Within rev-vdW-DF2, the elementary step RuCl2(CO)3* → RuCl(CO)3* + Cl* on the Al termination of RuAl(100) at 22.3 nm⁻² Ru precoverage (1.07 nm² cell) (remark: the layer has a lower arrangement that the search missed; the layer rearranges into a lower form than its reference; the layer is metastable) is found to have a stretched Ru-Cl bond length in the TS geometry (bond breaking) of 3.04 Å, a transition-state imaginary-mode wavenumber with immobile slab atoms, sign dropped of 67 1/cm, a q_Bader(ads) at the TS of -1.38 e and a change in forward activation energy on including zero-point energy of -0.01 eV. Within rev-vdW-DF2, RuCl4* dissociation to RuCl3* + Cl* on H/Ru(0001) with 11.8 H atoms/nm² (1.02 nm² cell) is found to have a stretched Ru-Cl bond length in the TS geometry (bond breaking) of 3.06 Å, a transition-state imaginary-mode wavenumber with immobile slab atoms, sign dropped of 80 1/cm, a q_Bader(ads) at the TS of -0.97 e and a change in forward activation energy on including zero-point energy of -0.02 eV.